Q: What does DFT-r2SCAN give for an ordered alloy with Pb on 1 of 16 Ge sites in Ge (Fd-3m) (neutral Ge15Pb cell of symmetry F-43m, in tension along [111], other stresses relaxed)?
A: The shortest Ge–Ge bond length at peak stress among bonds present in the unstrained crystal is 2.48 Å, the d_max(Ge–Ge) at peak stress over the neighbour pairs of the undeformed lattice is 2.96 Å, the shortest Ge–Pb bond length at peak stress among bonds present in the unstrained crystal is 2.73 Å and the longest Ge-Pb distance at maximum stress among pairs that are neighbours in the undeformed lattice is 2.90 Å.

Q: What does DFT-r2SCAN give for a silicon-on-hafnium substitution adjacent to a copper interstitial defect (Si_{Hf}–Cu_{i}) in baddeleyite-type hafnium(IV) oxide (charge -1, C1 symmetry, local vibrational mode: the highest of 2, mainly a stretch of O-Si) (remark: may lie within the host's longitudinal optical band)?
A: The kinetic energy distribution (KED) fraction for the more strongly contributing of 2 O atoms located 1.68 Å from the defect Si is 0.61, the mode kinetic energy fraction on the defect Si is 0.17, the kinetic energy distribution (KED) fraction for the more weakly contributing of 2 O atoms located 1.68 Å from the defect Si is 0.06 and the fractional contribution to the kinetic energy of the mode from one oxygen atom located 1.73 Å from the defect silicon is 0.03.

Q: What does ωB97M-V/SMD//B3LYP-D4 give for the aqueous oxidation of the Si-C bond of Si(OSiH3)3-CH3 (a cluster model of a low-k organosilicate) by H2SO5 (3 further explicit waters, etchant at 1 mol/L, its parts already together, multistep oxidation) (remark: this method missed its lab check)?
A: The Gibbs free energy of the reactant complex relative to the separated reactants at 25 °C is 30.9 kJ mol⁻¹, the Gibbs energy change at 25 °C on going from the separated reactants to transition state 1 (Si-O formation accompanied by 2 H transfers) is 112.9 kJ mol⁻¹, the Gibbs energy of the addition intermediate at 25 °C measured from the isolated reactants is 110.4 kJ mol⁻¹ and the Gibbs free energy change from the separated reactants to the product complex at 25 °C is -312.8 kJ mol⁻¹.

Q: What does DFT-PBEsol give for H atoms dispersed at random in the lattice interstices of iridium (Fm-3m) (5.8 for every 100 atomic sites of the perfect crystal)?
A: The d_min(H–H) is 2.66 Å, the smallest separation between any hydrogen atom and its nearest iridium neighbour is 1.89 Å and the d_min(Ir–Ir) is 2.64 Å.

Q: What does scalar-relativistic PBE0 give for an isolated Br⁰–Kr⁰ atom pair (lowest-energy state found, classical scattering from the repulsive branch, as a function of c.m. collision energy) (remark: not checked against measurements)?
A: The diffusion cross section at 100 eV is 4.75 Å², the diffusion cross section at 300 eV is 2.83 Å², the diffusion cross section at 1000 eV is 1.48 Å² and the diffusion cross section at 3000 eV is 0.775 Å².

Q: What does DFT-r2SCAN give for an O atom (bonded to 1 Ga and 2 Zn; 3.61 Å from the defect) at an O vacancy holding one H (charge +1; as H on metal; the missing O was bonded to 1 In and 2 Ga; nearest metals In at 2.0 Å, Ga at 2.7 Å, Ga at 2.9 Å, Zn at 3.2 Å and Zn at 3.3 Å) in underdense amorphous InGaZnO4 of density 4.75 g/cm³ (remark: not checked against measurements; a learned potential made the glass; includes a lasting rearrangement of the glass; without the cell's charged background, about 0.2 eV higher per unit of positive charge; with the core hole its sign may differ)?
A: The initial-state O 1s core-level shift (CLS) from the mean O binding energy in the defect-free film is 0.66 eV and the initial-state contribution to the O 1s binding energy shift, referenced to the same atom with no defect present is 0.09 eV.

Task: estimate the r²SCAN-D4/SMD//B3LYP-D4 result for aqueous-phase Si–H bond scission by HCl in the native silicon oxide model cluster Si(OSiH3)3-H (reactants plus 3 explicit H2O, preformed etchant complex conc. 1 M, direct non-adduct route) (remark: this method missed its lab check).
Answer: Gibbs free energy of the reactant complex relative to the separated reactants at 25 °C 33.6 kJ mol⁻¹, Gibbs free energy of activation for Si–Cl bond formation, Si–H bond cleavage and 2 H transfers at 25 °C relative to the separated reactants 122.7 kJ mol⁻¹ and Gibbs free energy change from the separated reactants to the product complex at 25 °C -11.9 kJ mol⁻¹

Q: What does r²SCAN+rVV10 on rescaled PBEsol geometries give for the type A step (close-packed edge, {100}-type riser) between (111) terraces of cobalt disilicide (CaF2-type, no reconstruction, vicinal (223) with 15.2 Å wide terraces ending in a complete Si-Co-Si trilayer, step one trilayer high, 2nd-lowest-energy edge (PBEsol, mid-range μ), stoichiometric, minimum edge CN = 5 on Si) (remark: this method missed its lab check)?
A: The E_step per period along the step is 1193 meV and the formation energy per unit length of step edge is 317.9 meV/Å.

Task: estimate the B2GP-PLYP-D3(BJ)//ωB97X-D3(BJ) result for the gas-phase DEA channel CoH(CO)4 + e⁻ → CoH(CO)3⁻ + CO (remark: not checked against measurements; the double hybrid and the other functionals disagree; spin-contaminated).
Answer: thermochemical onset at 0 K 1.56 eV

Task: estimate the optB88-vdW//r²SCAN+rVV10 result for an inhibitor layer of methanethiol (bound by MeSH → CH3S* + ½ H2) on bare Mo(110) (1.54 nm² cell) (remark: r2SCAN+rVV10 missed its lab check on layers' densities and losses; its electronic state is in doubt).
Answer: mean reaction energy of the molecules added between 0 and 0.7 per nm² -2.50 eV, mean reaction energy of the molecules added between 0.7 and 1.3 per nm² -2.46 eV, mean reaction energy of the molecules added between 1.3 and 2.6 per nm² -2.42 eV, mean reaction energy of the molecules added between 2.6 and 3.3 per nm² -2.45 eV, mean reaction energy of the molecules added between 3.3 and 4.6 per nm² -2.30 eV and mean reaction energy of the molecules added between 4.6 and 5.2 per nm² -2.02 eV

Q: What does DD-RSH-CAM give for a magnesium-on-silicon substitution (Mg_{Si}) in zinc-blende Ge0.5Si0.5 (remark: may be too deep; a charge may not be stable)?
A: The (2-/-) level relative to the valence band maximum is 0.71 eV and the (2-/-) level's depth below the conduction band minimum is 0.30 eV.

Q: What does rev-vdW-DF2 give for the band of the scissor of PH2 bonded to Si (one mode per cell) at the reacting site after the step PH3(g) → PH2* + H* (at two bonded surface atoms (bare Si and bare Si)) on otherwise H-covered Si(110) (1.3 nm² cell) (remark: the product may have lower forms)?
A: The wave number (harmonic) is 1045 1/cm.

Task: estimate the RPBE//r²SCAN+rVV10 result for an inhibitor layer of butanal (bound by butanal → C4H7O* + ½ H2) on bare W(110) surface (cell footprint 1.48 nm²) (remark: r2SCAN+rVV10 missed its lab check on layers' densities and losses).
Answer: mean reaction energy of the molecules added between 0 and 0.7 per nm² -0.71 eV, mean reaction energy of the molecules added between 0.7 and 1.3 per nm² -0.74 eV, mean reaction energy of the molecules added between 1.3 and 2 per nm² -0.71 eV, mean reaction energy of the molecules added between 2 and 2.7 per nm² -0.15 eV, mean reaction energy of the molecules added between 2.7 and 3.4 per nm² 0.04 eV and mean reaction energy of the molecules added between 3.4 and 4 per nm² -0.10 eV

Task: estimate the DFT-HSE06 result for a Si atom (bonded to 2 O at 1.59 to 1.69 Å and 2 N at 1.66 to 1.77 Å; 1.6 Å into the amorphous Si3N4 from the interface) in a stack of amorphous Al2O3 on an amorphous Si3N4 substrate (remark: one small model of the interface).
Answer: ground-state IAO charge of Si 1.66 e

Task: estimate the B2GP-PLYP-D3(BJ)//ωB97X-D3(BJ) result for the gas-phase ion-pair formation e⁻ + SiH3(hmds) → SiH3⁻ + hmds⁺ (rearranged) + e⁻ (hmds: bis(trimethylsilyl)amido) (remark: not checked against measurements).
Answer: thermochemical onset at 0 K 8.92 eV

Q: What does DD-PBE0 on HSE06 geometries give for a magnesium vacancy defect (v_{Mg}) in magnesium monoxide (Fm-3m) (charge -1, spin 1/2, about C4v symmetry, nucleus: Mg with 6 O at 2.01 to 2.22 Å, 2.22 Å from the atom with the most spin) (remark: HSE06, which gave the structure, may spread the hole too far; the isotropic part lacks core polarization)?
A: The ²⁵Mg isotropic hyperfine coupling constant is 5.01 MHz and the axial component b of the ²⁵Mg hyperfine tensor (A_∥ = A_iso + 2b) is -0.98 MHz.

Task: estimate the ωB97M-V/C-PCM//B3LYP-D4 result for the aqueous substitution reaction between CH3COOH and Si(OH)3(OSi(OH)3) yielding Si(OH)3(OC(O)(CH3)) and Si(OH)4 (1 M undissociated species in pure water, implicit solvent only) (remark: checked against only a few measurements).
Answer: ΔG of reaction (25 °C) 24.3 kJ mol⁻¹

Q: What does PBEsol ΔSCF on HSE06 geometries give for an O atom (bonded to 1 Al at 1.78 Å and 1 Ga at 1.85 Å with an angle of 121°; 0.9 Å into the amorphous Al2O3 from the interface at the Ga face (0001) of GaN) in a stack of Al2O3-on-GaN heterostructure with (0001) substrate orientation (remark: atoms' shifts narrowly missed their lab check; one small model of the interface; the glass has partly ordered)?
A: The E_B − ⟨E_B⟩ for O 1s (average taken inside the amorphous Al2O3) is -1.41 eV, the initial-state O 1s CLS (vs. a-Al2O3 interior average) is -0.53 eV and the O 1s binding-energy shift due to final-state effects (reference: average line inside the amorphous Al2O3 film) is -0.88 eV.

Q: What does transition-state theory on ωB97M-V//r²SCAN+rVV10 give for the reaction O-H* + HfCl4 → O-HfCl3* + HCl at a full inhibitor layer of ethanol (bound by EtOH + OH* → C2H5O* + H2O; 4.7 per nm²), less one molecule per cell, on amorphous Ta2O5 with 4.7 OH/nm² (1.27 nm² surface unit cell, gas-phase pressure of 10 Pa) (remark: not checked against measurements; one patch of a glass that a learned potential made; the slab has a lower form; with estimated vibrations)?
A: The log10 of the site-normalized net reaction rate in s⁻¹ at 150 °C, with competing channels neglected is 4.2, the log10 of the site-normalized net reaction rate in s⁻¹ at 250 °C, with competing channels neglected is 4.1 and the log10 of the site-normalized net reaction rate in s⁻¹ at 350 °C, with competing channels neglected is 4.1.

Task: estimate the ωB97M-V/SMD//B3LYP-D4 result for the second transition state in the aqueous cleavage of the Si-Si bond of Si(OH)3-SiH3 (a cluster model of silicon) by HF with HCl (3 further explicit waters, etchant at 1 mol/L, its parts already together, associative path; at this point: Si-Si breaks and 2 H transfers).
Answer: Wiberg bond index of the Si–Si bond to the leaving group 0.14, q_IAO(central Si) 1.97 e and IAO-derived partial atomic charge on the Si being displaced -0.29 e

Q: What does transition-state theory on r²SCAN+rVV10 give for dichlorobis(cyclopentadienyl)hafnium adsorbed on a full inhibitor layer of bis(dimethylamino)dimethylsilane (bound by SiMe2(NMe2)2 + H* → SiC4H12N* + C2H7N; 2.1 per nm²), less one molecule per cell, on amorphous SiO2 with 4.1 OH/nm² (cell footprint 1.45 nm²) (remark: not checked against measurements; one patch of a glass that a learned potential made; the reference layer relaxed to a lower form; the slab has a lower form; with estimated vibrations)?
A: The Arrhenius activation energy of molecular desorption at 250 °C is 0.75 eV, the log10 A (s⁻¹), molecular desorption, 250 °C is 17.6, the base-10 logarithm of the rate constant for desorption of the intact molecule in s⁻¹ at 150 °C is 8.6, the base-10 logarithm of the rate constant for desorption of the intact molecule in s⁻¹ at 250 °C is 10.4 and the base-10 logarithm of the rate constant for desorption of the intact molecule in s⁻¹ at 350 °C is 11.5.

Task: estimate the TASK result for an H interstitial defect near the Al2O3–Al0.25Ga0.75N(0001) interface (a-Al2O3/Al0.25Ga0.75N(0001) (Ga face) interface 1, 5.0 Å into the a-Al2O3, 1 O bonded at q = +1, 2 Al bonded at q = -1) (remark: one site in one model; a metastable level in HSE06; the H stays a proton, with its electrons on the stack's own atoms; its depth differs with its charge; the same calculation in HSE06 missed its lab check).
Answer: 0/-1 CTL relative to the Al0.25Ga0.75N VBM 0.66 eV

Q: What does r²SCAN-D4//ωB97X-D3(BJ) give for the reactant complex of the gas-phase reaction HfCpCl3 + HOSiH2OSiH2OH → Hf(OSiH2OSiH2OH)CpCl2 + HCl (singlet; path: proton relay through the neighboring OH; second reactant: a molecular model of a pair of neighbouring silanols; surface modeled: silica) (remark: not checked against measurements)?
A: The enthalpy change from the free reactants at 298 K is -81.6 kJ mol⁻¹.

Task: estimate the LC-ωPBE-D3(BJ)/SMD//B3LYP-D4 result for Si–O bond cleavage in the silicon oxynitride cluster model Si(NH2)2(OH)-OSiH3 by H3PO4 in aqueous solution (microsolvated by 3 extra waters, 1 mol/L etchant, associative route, not the most favorable path found) (remark: this method missed its lab check).
Answer: effective activation Gibbs energy at 25 °C (maximum rise above the lowest preceding minimum, reactants included) 84.4 kJ mol⁻¹

Task: estimate the B3LYP-D4/C-PCM with 12 explicit outer waters result for [HfCl2(OH)2(H2O)2]⁰(aq) (octahedrally coordinated, singlet spin state).
Answer: average Hf–Cl bond length 2.509 Å, mean Hf–OH bond distance 2.005 Å, average Hf–O distance to the coordinated water molecules 2.237 Å, number of solute–H···OH₂ hydrogen bonds to the outer waters 5 and number of hydrogen bonds accepted from outer-sphere water molecules 2

Task: estimate the transition-state theory on PBEsol result for a single Cu adatom at a close-packed step, with Mn in every second site of its edge, of Cu(100) (remark: the same calculation in r2SCAN+rVV10 missed its lab check on barriers; the added element's arrangement is assumed; the prefactor is assumed, and may be tenfold off).
Answer: interlayer mass-transport rate per path, exchange mechanism, downward, at 25 °C 13000 s⁻¹, interlayer mass-transport rate per path, exchange mechanism, downward, at 100 °C 640000 s⁻¹, interlayer mass-transport rate per path, exchange mechanism, downward, at 250 °C 5.6e+07 s⁻¹ and interlayer mass-transport rate per path, exchange mechanism, downward, at 400 °C 6.6e+08 s⁻¹

Task: estimate the HSE06-D3(BJ)//r²SCAN+rVV10 result for the reaction H(g) + SiH3* → SiH2* + H2(g) (abstraction by a radical) at a surface Si atom on 4H-SiC(11-20) that is otherwise covered with H (H on an adjacent C, 1.07 nm² surface cell) (remark: not checked against measurements).
Answer: energy of the separated products relative to the separated reactants -0.78 eV

Task: estimate the PBEsol + a Boltzmann size-effect model result for Al2Pt3Sr (P6/mmm) (Fuchs–Sondheimer p = 0, no grain-boundary scattering, averaged over orientations) (remark: not checked against measurements; its bulk resistivity comes from a calculation that missed its lab check; the lattice has imaginary phonons at 295 K in one or more functionals).
Answer: square-wire resistivity at 295 K and 5 nm linewidth 76.5 μΩ-cm, square-wire resistivity at 295 K and 10 nm linewidth 47.9 μΩ-cm, square-wire resistivity at 295 K and 20 nm linewidth 33.3 μΩ-cm and square-wire resistivity at 295 K and 50 nm linewidth 24.6 μΩ-cm

Task: estimate the LAK + Boltzmann transport with a constant mean free path result for Zr5ZnSn3 (P63/mcm) (r2SCAN structure) (remark: the same calculation in r2SCAN missed its lab check; so anisotropic that a polycrystal's value can lie far from the mean).
Answer: Hall carrier concentration n_H at 295 K (from the magnitude of the mean R_H) 3.66 ×10²² cm⁻³ and Hall mobility per nanometre of carrier mean free path (T = 295 K) 0.790 cm²/(V s)

Q: What does HSE06 (partly with r²SCAN force constants) + T-matrix and Boltzmann transport give for an arsenic-on-gallium substitution (As_{Ga}) in zinc-blende gallium monophosphide (neutral charge state, defect density 1×10²⁰ cm⁻³) (remark: the same calculation in r2SCAN missed its lab check; from a small supercell, whose images affect the defect strongly; the force constants are rough)?
A: The 200 K lattice thermal conductivity is 37.9 W/(m·K), the 400 K lattice thermal conductivity is 22.3 W/(m·K) and the 600 K lattice thermal conductivity is 16.2 W/(m·K).

Task: estimate the transition-state theory on PBE0-D3(BJ) result for the gas-phase reaction ZrCp2Me2 + HF → ZrCp2MeF + CH4 (remark: not checked against measurements; the reactants first form a complex; the barrier from the reactants' complex may be much higher).
Answer: base-10 logarithm of the per-molecule reaction rate in s⁻¹ at 200 °C and p(co-reactant) = 100 Pa 3.2, base-10 logarithm of the per-molecule reaction rate in s⁻¹ at 300 °C and p(co-reactant) = 100 Pa 3.0 and base-10 logarithm of the per-molecule reaction rate in s⁻¹ at 400 °C and p(co-reactant) = 100 Pa 2.9

Task: estimate the one-shot HSE06 on r²SCAN+rVV10 orbitals and geometries result for a substrate-free Hf0.5Zr0.5O2 film with a thickness of 6 cation layers, cut parallel to the (100) plane of the polar Pca21 crystal (P ∥ c, alternating Hf/Zr planes, 1 NH3(ads)/26 Å² on each face) (remark: not checked against measurements; sensitive to the arrangement of H).
Answer: change in ionization potential relative to the bare film (from the bulk VBM, averaged over both surfaces) -1.19 eV